Computed values

Formula; Symmetry; Functional; ΔEf [eV per atom]
Ca2PtO4; Cmmm; GGA-PBEsol; -2.09